Calculated properties

Within r²SCAN+rVV10 with HSE06 band edges, a tetragonal CoGa3 (100) contact on cubic CdTe (110) (remark: this method failed a lab check: a barrier's change between two metals on one substrate) is found to have an n-type Schottky barrier height of 0.28 eV and a p-type Schottky barrier height of 1.01 eV.

Within r²SCAN+rVV10, the interface between Ba (110) and CuAl2-structured Ta2B (101) is found to have an interfacial work of separation of 1.99 J/m^2, a work of adhesion (lesser of the work of separation and twice the metal surface energy) of 0.80 J/m^2, a Young's contact angle of 0 ° and a separation between the metal and substrate slabs of 2.35 Å.

the interface between Ga (010) and fluorite-structured ThO2 (111) was studied in r²SCAN+rVV10 with HSE06 band edges, where its n-type Schottky barrier height equals 2.92 eV.

Within HSE06 + SOC, the GaSb/Al0.4375In0.5625As heterojunction, coherently strained to (001)-oriented GaSb is found to have a conduction band offset ΔEc (positive if lower in the first layer) of -0.376 eV, a valence band offset ΔEv (positive if lower in the second layer) of 0.674 eV, a calculated band gap Eg of the first layer of 0.589 eV and a calculated band gap Eg of the second layer of 0.887 eV.

Within HSE06, cubic GaP (110) with a tetragonal ZnSiAs2 (110) overlayer (remark: not checked against measurements) is found to have a valence band offset ΔEv (positive if lower in the substrate) of 0.38 eV and a conduction band offset ΔEc (positive if lower in the substrate) of -0.14 eV.

body-centered cubic Nb (100) covered by orthorhombic Si2CN4 (100) was studied in r²SCAN+rVV10 (remark: this method missed its lab check), where its out-of-plane static dielectric constant of the film equals 5.14.

Within HSE06 + SOC, the AlAs/In0.0625Al0.9375As0.5P0.5 heterojunction, coherently strained to (001)-oriented GaAs is found to have a conduction band offset ΔEc (positive if lower in the first layer) of -0.164 eV, a valence band offset ΔEv (positive if lower in the second layer) of 0.153 eV, a calculated band gap Eg of the first layer of 1.971 eV and a calculated band gap Eg of the second layer of 1.961 eV.

Within r²SCAN+rVV10, Fm-3m CaF2(110) on R3c BiFeO3(11-20) is found to have an interfacial work of separation of 1.12 J/m^2, a shortest interatomic distance across the interface of 2.27 Å and an interfacial dipole of -0.67 eV.

the ZnSe (001)–RhPb interface was studied in r²SCAN with HSE06 band edges (remark: this method failed its lab check), where its n-type Schottky barrier height equals 1.27 eV and its p-type Schottky barrier height equals 1.02 eV.

monoclinic ScTaO4 (010) covered by hexagonal Hf (10-10) was studied in r²SCAN+rVV10 (remark: this method failed a lab check: work of separation), where its interfacial work of separation equals 2.26 J/m^2.

the InP (001)–TaMoN interface was studied in r²SCAN with HSE06 band edges (remark: this method failed its lab check), where its n-type Schottky barrier height equals 0.22 eV and its p-type Schottky barrier height equals 1.12 eV.

Ti substituting for Ni at the NiGe(010)/Ge(001) interface (1.55·10¹⁴ at./cm²) was studied in r2SCAN (remark: an idealized interface; this method failed its lab check), where its site energy w.r.t. the main interface site (substitutional, bulk-like Ge) equals 2.35 eV, its relative energy (Ni site in the 2nd atomic layer of NiGe vs. main interface site) equals 0.00 eV, its site energy for Ni-site substitution in the third atomic plane of NiGe (referenced to the main interfacial site) equals 0.71 eV, its site energy when replacing nickel in the interior of NiGe, with the main interface site taken as zero equals 0.85 eV and its site energy when replacing germanium in the interior of NiGe, with the main interface site taken as zero equals 0.75 eV.